* GaBNP in P3m1, -3% biaxial strain in the (0001) plane: GGA-PBEsol ε<sub>zz</sub> (z normal to the (0001) plane) 0.726 %
* tetragonal Cd<sub>2</sub>MgS<sub>3</sub> in No. 119: GGA-PBEsol mean atomic volume 24.0 Å^3/atom
* K₄ZnAs₂ in R3̄m, P = 1 GPa: r2SCAN meta-GGA volume change -5.181 %
* trigonal AlBPSb in No. 156: GGA-PBEsol CBM effective mass 0.27 m_e
* rhombohedral ZrSiC<sub>2</sub> in No. 160: PET-OMat-S (machine-learned potential) mean atomic volume 13.5 Å^3/atom
* BaAlGeH in P3m1: GGA-PBEsol bulk modulus 51 GPa
* D022 TaAl3 in I4/mmm: revPBE computed band gap E<sub>g</sub> 0.00 eV; vs experimental value: band gap 0 eV (metallic, no gap)
* Sn3Si5 in P-43m: HSE06 hybrid DFT computed band gap E<sub>g</sub> 1.01 eV